compound, symmetry, functional, result
Sr2LaF7, R3m, HSE06 hybrid DFT, theoretical energy gap 7.90 eV
ScMgHfAg, "P4mm, #99", r2SCAN meta-GGA, density of states at the Fermi level with spin-orbit coupling 0.75 per eV per atom
C8H12Cl2N4Zn, "P-1, #2", HSE06 hybrid DFT, theoretical minimum direct band gap 3.57 eV; theoretical energy gap including spin-orbit interaction 3.54 eV
Co5Ni3, Cmmm, r2SCAN meta-GGA, bulk modulus B0 219 GPa
Sc2Pd2Si3, "Cmcm, #63", r2SCAN meta-GGA, elastic shear modulus 74.1 GPa; elastic modulus (E) 189 GPa; lateral contraction ratio ν 0.27; crystallographic density Dx 5.60 g/cc; bulk modulus under hydrostatic loading 137 GPa; universal elastic anisotropy index 0.07
cubic CsSnBr3, Pm-3m, r2SCAN+rVV10, bulk modulus B0 24 GPa
CaLa12Co6, "Im-3, #204", r2SCAN meta-GGA, heat of formation 0.02 eV atom⁻¹
MgCoRuGe, "F-43m, #216", r2SCAN meta-GGA, interband imaginary permittivity ε″ at 3 eV 9.6; interband imaginary permittivity ε″ at 5 eV 8.8